1. Ag3 Au1 Ba3 (C2/m): PBEsol (remark: without LO-TO splitting) highest optical phonon frequency at Γ 147 cm-1
2. Fe2Co2PtNi (P-3m1), (10-10) surface, 10.5 Å film: WC electronic DOS in a window of about ±0.2 eV centered on the Fermi energy 0.767 states/eV per atom, spin polarisation near the Fermi level -52.49 %, maximum atom-resolved spin moment 2.888 Bohr magnetons
3. Ta3In, (110) film, about 7 Å thick: LDA work function 4.98 eV
4. ordered InP$_{0.5}$As$_{0.5}$ (Pmm2), neutral In-site vacancy (site 3 of 5), 32-atom host supercell: r2SCAN (remark: doubtful: two programs disagree under PBEsol) net spin magnetisation per cell 0.978 Bohr magnetons
5. Ca2GdYLi4Pb4 (C2/m): HSE06 calculated bandgap energy 0.00 eV
6. S4 Se4 Ta1 W3 (Cm): SCAN+rVV10 electronic DOS in a window of about ±0.4 eV centered on the Fermi energy 0.256 states/eV per atom
7. Ir1 Si1 (P2$_1$/c): rev-vdW-DF2 (remark: doubtful: it includes the strain energy of another functional's geometry) ΔE$_f$ -0.61 eV per atom [lab value: Ir1 Si1 (Pnma): formation enthalpy = -128 kJ/mol, or -0.661 eV/atom (298 K)]
8. Mo3 Nb1 S4 Se4 (Cm): rVV10 ΔE$_f$ -0.83 eV per atom
9. C2 Ga1 Sn1 Zr4 (P$\bar{6}$m2), (11$\bar{2}$0) surface plane, 6.6 Å thick film: HSE12s calculated bandgap energy 0.00 eV
10. Nb4NiInC2 (P-6m2): r2SCAN+rVV10 mean atomic volume 14.4 A^3/atom
11. orthorhombic PtSi, (110) surface plane, 4.5 Å thick film: WC work function 4.97 eV [lab value: PtSi (Pnma): work function = 4.97 eV]
12. Se4 Sn1 Zr1 (Pmn2$_1$), ultrathin sheet, layer count 1: TM work function 5.96 eV
13. Al1 Ga2 Ni1 Ru2 Ti3 (Amm2): r2SCAN optical reflectivity at a wavelength of 589 nm 58.77 %, optical constant n at 589 nm 4.060, k (589 nm) 3.713, optical constant n at 193 nm 1.342, k (193 nm) 2.147
14. Fe3 Ge2 La1 (P6$_3$/mmc), neutral La-on-Fe antisite defect (7-fold site), 36-atom host supercell: r2SCAN average outward displacement of the defect's nearest neighbors 0.266 angstrom, largest atomic shift in the host crystal 0.481 angstrom
15. Al3 Hf1 Pd4 (R$\bar{3}$m), Hf-site Nb, 1 of 4 replaced: HSE06 electronic DOS in a window of about ±0.4 eV centered on the Fermi energy 0.364 states/eV per atom
16. Ga5 In3 S4 Se4 (P3m1), Se-site I (site 4 of 4), 1 of 12 replaced: r2SCAN+rVV10 substitutional energy 1.68 eV
17. Cl6 Fr2 Ni1 (Fm$\bar{3}$m): PBEsol effective mass of electrons 1.31 m_e
18. S2 Ti1 (P6$_3$mc), ultrathin sheet, layer count 2: r2SCAN+D3(BJ) (remark: doubtful) ionisation energy 6.08 eV
19. Cd2Zn2SeTe3 (P3m1), Sb substituting for Te (site 2 of 3), 1 in 12: PBEsol (remark: doubtful: the moment doesn't fit the electron count, so bands are partly filled on this k-mesh) net spin magnetisation per cell 0.556 Bohr magnetons, maximum atom-resolved spin moment 0.117 Bohr magnetons
20. Ni2CuIn2 (P3m1), (11-20) surface, 6.3 Å film: HSE06 calculated bandgap energy 0.00 eV
21. Cs4 O4 Ru1 (C2/m), (010) surface plane, 9.9 Å thick film: PBEsol magnetization M 0.22 Bohr magnetons per atom
22. Hg1 Tl1, (110)-oriented slab, thickness ≈ 11 Å, Zn substituted for the outermost Hg: HSE06 electronic DOS in a window of about ±0.2 eV centered on the Fermi energy 0.398 states/eV per atom
23. Mo3 Ta1 Ti1 (Fmm2), (010) surface plane, 9.1 Å thick film: vdW-DF work function 4.12 eV
24. Co1 Pt1 W1 (Imm2), (010) surface plane, 9.2 Å thick film: LDA+SOC electronic DOS in a window of about ±0.2 eV centered on the Fermi energy 1.205 states/eV per atom, maximum atom-resolved spin moment 1.369 Bohr magnetons, maximum magnitude of the site-projected orbital moment 0.145 Bohr magnetons